Computed values

According to transition-state theory on rev-vdW-DF2//r2SCAN+rVV10, the reaction O-H* + Ru(tmm)(CO)3 → O-Ru(CO)3(tmm·H)* (Ru(tmm)(CO)3 = tricarbonyl(trimethylenemethane)ruthenium) at a full inhibitor layer of (dimethylamino)trimethylsilane (bound by SiMe3(NMe2) → SiC3H9* + C2H6N*; 0.7 per nm²) on amorphous SiO2 dried to 1.4 free OH per nm², with strained Si atoms exposed (supercell area 1.45 nm², p_gas = 10 Pa) (remark: not checked against measurements; one patch of a glass that a learned potential made; the slab has a lower form; with estimated vibrations) has a Arrhenius activation energy of the reaction from the adsorbed state (250 °C) of 1.04 eV, a log10 of the rate constant of the reaction from the adsorbed state in s⁻¹ (250 °C) of 2.7, a log10 of the reverse rate constant in s⁻¹ (250 °C) of 2.2 and a log10 of the forward rate per site in s⁻¹, ignoring the reverse reaction (250 °C) of -6.1.
According to transition-state theory on rev-vdW-DF2//r2SCAN+rVV10, the reaction [C5HF6O2]* + HfCl4 → Cl* + [C5HF6O2]HfCl3* at a full inhibitor layer of hexafluoroacetylacetone (enol) (bound by Hhfac → C5HO2F6* + ½ H2; 2.7 per nm²) on clean (111) surface of copper (supercell area 1.48 nm², p_gas = 10 Pa) (remark: not checked against measurements; a higher saddle may lie on the way; a product has no bond to the surface, and might desorb; from a constrained structure, not a true saddle; the top may be a constrained point on the way into the layer; with estimated vibrations) has a log10 of the net rate per site in s⁻¹, ignoring competing reactions (150 °C) of -5.0, a log10 of the net rate per site in s⁻¹, ignoring competing reactions (250 °C) of -4.0 and a log10 of the net rate per site in s⁻¹, ignoring competing reactions (350 °C) of -3.3.
According to transition-state theory on optB88-vdW//r2SCAN+rVV10, tetrakis(dimethylamido)hafnium adsorbed on a full inhibitor layer of imidazole (bound by imidazole → C3H3N2* + ½ H2; 6.1 per nm²) on clean (110) surface of tungsten (supercell area 1.48 nm², p_gas = 10 Pa) (remark: not checked against measurements; with estimated vibrations) has a log10 of the equilibrium fractional coverage by the intact molecule, ignoring reactions (250 °C) of -7.8.
At the r2SCAN+rVV10 level, bis(cyclopentadienyl)ruthenium adsorbed on hydroxylated (0001) face of hexagonal wurtzite ZnO with OH in bridging positions at 5.6 groups per nm² (surface cell area 1.08 nm²) (remark: the polar slab has an unscreened field) shows a shortest distance from the molecule's H to the surface's Zn of 2.68 Å and a net Bader charge of the adsorbed molecule of -0.02 e.
According to transition-state theory on optB88-vdW//r2SCAN+rVV10, HfCl4 adsorbed on a full inhibitor layer of acetylacetone (enol) (bound by Hacac + OH* → C5H7O2* + H2O; 3.3 per nm²) on amorphous HfO2 with 6.7 OH per nm² (1.19 nm² cell) (remark: not checked against measurements; one patch of a glass that a learned potential made; the adsorbed precursor has a lower state, perhaps behind a barrier; with estimated vibrations) has a Arrhenius activation energy of molecular desorption (250 °C) of 0.68 eV, a log10 of the rate constant of molecular desorption in s⁻¹ (150 °C) of 10.0, a log10 of the rate constant of molecular desorption in s⁻¹ (250 °C) of 11.6 and a log10 of the rate constant of molecular desorption in s⁻¹ (350 °C) of 12.7.
At the transition-state theory on r2SCAN+rVV10 level, the reaction MoO2Cl2 → MoO2Cl2* (between the inhibitors) at a full inhibitor layer of butanoic acid (bound by nPrCOOH → C4H7O2* + ½ H2; 5.6 per nm²), less one molecule per cell, on bare (100) face of TiN (supercell area 1.78 nm², p_gas = 10 Pa) (remark: not checked against measurements; from a constrained structure, not a true saddle; the adsorbed precursor is ionized, so this holds only at about one per cell; the top may be a constrained point on the way into the layer; with estimated vibrations) shows a Arrhenius activation energy of the reaction from the adsorbed state (400 °C) of 0.14 eV, a log10 of the prefactor of the reaction from the adsorbed state in s⁻¹ (400 °C) of 12.2, a log10 of the rate constant of the reaction from the adsorbed state in s⁻¹ (400 °C) of 11.1 and a log10 of the forward rate per site in s⁻¹, ignoring the reverse reaction (400 °C) of 3.5.
At the r2SCAN+rVV10 level, the reaction [C4H9S]* + AlH3(NMe3) → H* + [C4H9S]AlH2(NMe3)* (AlH3(NMe3) = trihydrido(trimethylamine)aluminium) at a full inhibitor layer of butanethiol (bound by BuSH → C4H9S* + ½ H2; 5.7 per nm²), less one molecule per cell, on clean (0001) surface of ruthenium (surface cell area 1.57 nm²) (remark: not checked against measurements; other bonds change too) shows a reaction energy (from the separated reactants to the adsorbed products) of -2.67 eV and a reaction energy (from the separated reactants to the separated products) of 0.75 eV.
At the transition-state theory on r2SCAN+rVV10 level, the reaction Ru(C6H6)(chd·H)* + H2 → RuH(C6H6)* + chd·H2 on Si(100)-(2×1), with one H on each dimer atom, carrying the product of Si-H* + Ru(C6H6)(chd) → Si-Ru(C6H6)(chd·H)* (1.18 nm² cell, gas at 10 Pa) (remark: not checked against measurements; a higher saddle may lie on the way; a lower path may exist; the saddle covers only part of the step) shows a log10 of the prefactor of the reaction from the adsorbed state in s⁻¹ (250 °C) of 11.4 and a log10 of the rate constant of the reaction from the adsorbed state in s⁻¹ (250 °C) of 2.2.
At the optB88-vdW//r2SCAN+rVV10 level, the reaction Ru(EtCp)(C7H8)* + H2 → RuH(C7H8)* + EtCpH on wurtzite CoO(0001) with 5.7 bridging OH per nm² (a model of cobalt's native oxide), carrying the product of Ru(EtCp)2 → C14H17Ru* + H* (by C-H scission, and then H2O leaves to the gas, taking the surface's OH with it) (surface cell area 1.40 nm²) (remark: not checked against measurements; other bonds change too; the precursor's own reaction is doubtful; this method nearly closes the oxide's gap) shows a reaction energy (from the separated reactants to the separated products) of 1.94 eV and a desorption energy of the gaseous product of 0.96 eV.
According to transition-state theory on rev-vdW-DF2//r2SCAN+rVV10, bis(acetylacetonato)dioxomolybdenum adsorbed on a full inhibitor layer of (dimethylamino)trimethylsilane (bound by SiMe3(NMe2) + H* → SiC3H9* + C2H7N; 2.7 per nm²), less one molecule per cell, on amorphous Al2O3 surface with an OH density of 7.2 nm⁻² (surface cell area 1.11 nm²) (remark: not checked against measurements; crowded by its periodic images; one patch of a glass that a learned potential made; the slab has a lower form; with estimated vibrations) has a Arrhenius activation energy of molecular desorption (250 °C) of 1.28 eV, a log10 of the rate constant of molecular desorption in s⁻¹ (150 °C) of 5.5, a log10 of the rate constant of molecular desorption in s⁻¹ (250 °C) of 8.5 and a log10 of the rate constant of molecular desorption in s⁻¹ (350 °C) of 10.4.